DFT results

According to PBEsol, the (100) facet of Ti2ReSi (Ama2) has a work function of 3.7 eV. At the r²SCAN level, the (111) facet of W5Al3 (P4/mmm) shows a work function of 4.8 eV. At the PBEsol level, the (221) surface of AcIn3 (Pm-3m) shows a work function of 3.5 eV. According to r²SCAN, the (100) facet of Ni2Be6Si (I4_1/amd) (NM calculation) has a work function of 4.3 eV. At the PBEsol level, the (001) facet of CsSbTe (P2_1/m) shows a work function of 3.4 eV. According to r²SCAN, the (111) facet of Sc5Ta2B13 (Cmcm) has a work function of 3.8 eV. According to r²SCAN, the (001) facet of Ta4PtP (P4/mcc) has a work function of 4.4 eV. According to r²SCAN, the (010) facet of BaPd3Sb4 (Cmcm) has a work function of 4.2 eV.